| crystal | symmetry | theory | remark | result |
|---|---|---|---|---|
| HoYCr2O8 | F222 | hybrid DFT (HSE06) | 4f moments left out | magnitude of the largest Cr magnetic moment within atomic spheres 0.79 μ_B |
| Na4NiSeO6 | C2 | hybrid DFT (HSE06) | - | magnitude of the largest Ni magnetic moment within atomic spheres 1.71 μ_B |
| RbCdMoF6 | Imma | hybrid DFT (HSE06) | - | magnitude of the largest Mo magnetic moment within atomic spheres 1.73 μ_B |
| Na2CuHgF6 | P21/c | hybrid DFT (HSE06) | - | magnitude of the largest Cu magnetic moment within atomic spheres 0.81 μ_B |
| VPO4·2H2O | P2_1/c | hybrid DFT (HSE06) | - | magnitude of the largest V magnetic moment within atomic spheres 1.55 μ_B |
| VB2O4 | C2/c | hybrid DFT (HSE06) | - | magnitude of the largest V magnetic moment within atomic spheres 2.19 μ_B |
| BaBe2MnCl8 | R-3 | hybrid DFT (HSE06) | - | magnitude of the largest Mn magnetic moment within atomic spheres 4.53 μ_B |
| Rb2MnInBr6 | Fm-3m | hybrid DFT (HSE06) | - | magnitude of the largest Mn magnetic moment within atomic spheres 4.46 μ_B; magnitude of the largest In magnetic moment within atomic spheres 0.18 μ_B |